cubic rubidium bromide (100) contacted by body-centered tetragonal indium(110) | r²SCAN+rVV10 with HSE06 band edges (remark: this method failed a lab check: a barrier's change between two metals on one substrate) | electron barrier 2.50 eV | hole barrier 2.86 eV
orthorhombic perovskite sodium magnesium fluoride (010)/α-SeO2(100) | r²SCAN+rVV10 | work of separation 0.370 J/m² | shortest distance across 2.09 Å | interface dipole 0.141 eV